First-principles data

| compound | space group | system | method | computed band-gap energy [eV] |
|---|---|---|---|---|
| Ba2SeTe | R-3m | (11-20) surface, 9.5 Å film | DFT (PBEsol) | 1.7 |
| diniobium carbide | - | (010)-cut slab, roughly 8 Å in thickness, outermost Nb sites occupied by V | HISS | 0.0 |
| rhombohedral Nb6Ru7 (10-11) | #166 | 13.1 Å thick film | HISS | 0.0 |
| trigonal HfTi2Te6 | #162 | free-standing 2D crystal, 2 ML | HISS | 0.0 |